First-principles data

r2SCAN+rVV10 gives an F atom (bonded to Ti, and to Hf of the surface) of intact adsorbed TiF4 on amorphous HfO2 with 6.7 OH per nm² (coverage 0.84 per nm²) (remark: one small patch, and a learned potential made the glass; partly dissociated, with a bond stretched by over 18%; a bond of the surface opens) a d_F-Ti of 2.08 angstrom, a F(adsorbate)-Hf(surface) bond distance of 2.08 angstrom and a height along the surface normal, measured from the adsorbate-free slab's topmost heavy atom of -0.2 angstrom.